Computed values

DFT (r2SCAN) predicts that Li5ON (P3m1) has a magnetic moment of 0.00 μ_B/atom.

PBE+U gives iron vanadium oxide (FeVO3) (R3c) a magnetic moment of 0.00 μ_B/atom. In the lab, FeVO3 (phase not stated) shows a saturation moment per atom of 0.03 μB (4.2 K, at 11 kG, weak net moment, vibrating coil magnetometer).

r²SCAN+rVV10 gives Mg4ZnO4(OH)2 (P-3m1) a magnetic moment of 0.00 μ_B/atom.

DFT (r2SCAN) predicts that lithium cobalt vanadium sulfide (LiCo2VS4) (Fmm2) has a magnetic moment of 0.00 μ_B/atom.

r²SCAN+rVV10 predicts that cesium telluride (Cs2Te) (P42/mnm) has a magnetic moment of 0.00 μ_B/atom.

DFT (r2SCAN) predicts that strontium aluminum thorium oxide (SrAl2ThO6) (P4/mmm) has a magnetic moment of 0.00 μ_B/atom.

r²SCAN+rVV10 gives KPt2ScTe6 (P-31m) a magnetic moment of 0.00 μ_B/atom.

r²SCAN+U gives BaNi2Si2O8 (P-1) a magnetic moment of 0.00 μ_B/atom.

r²SCAN+rVV10 predicts that rubidium mercury indium fluoride (RbHgInF6) (Pmmm) has a magnetic moment of 0.00 μ_B/atom.

DFT (r2SCAN) gives hexagonal MnCoGe (P63/mmc) a magnetic moment of 1.44 μ_B/atom. When it is measured, the saturation moment per atom is 0.92 μB (Ni2In type, approximate).

DFT (r2SCAN) predicts that sodium beryllium phosphide (NaBeP) (P63/mmc) has a magnetic moment of 0.00 μ_B/atom.

DFT (r2SCAN) predicts that CaLaAl2 (P21/m) has a magnetic moment of 0.00 μ_B/atom.

r²SCAN+rVV10 gives WOCl3 (P42nm) a magnetic moment of 0.00 μ_B/atom.

DFT (PBE) predicts that lithium calcium antimonide (LiCaSb) (Pnma) has a magnetic moment of 0.00 μ_B/atom.

DFT (PBE) gives Mo2SiS (P-6m2) a magnetic moment of 0.00 μ_B/atom.

r²SCAN+rVV10 gives TiMn4Cu2Sn (I4/mmm) a magnetic moment of 1.57 μ_B/atom.

DFT (r2SCAN) gives sodium ruthenium phosphide (Na2RuP) (P4/nmm) a magnetic moment of 0.00 μ_B/atom.

DFT (PBE) gives Ni3AlSi (Pnma) a magnetic moment of 0.00 μ_B/atom.

r²SCAN+rVV10 predicts that Sr2IBrF2 (P4mm) has a magnetic moment of 0.00 μ_B/atom.

r²SCAN+rVV10 predicts that sodium cobalt oxide (NaCoO2) (Pna21) has a magnetic moment of 0.00 μ_B/atom.

DFT (r2SCAN) gives K2Mg(CO3)2 (Cm) a magnetic moment of 0.00 μ_B/atom.

DFT (PBE) gives zirconium manganese germanide (ZrMnGe) (P-62m) a magnetic moment of 0.84 μ_B/atom.

DFT (r2SCAN) predicts that barium strontium plutonium oxide (Ba2SrPuO6) (P21/c) (remark: the magnetic order is undecided) has a magnetic moment of 0.00 μ_B/atom.

DFT (r2SCAN) predicts that irarsite (IrAsS) (P213) has a magnetic moment of 0.00 μ_B/atom.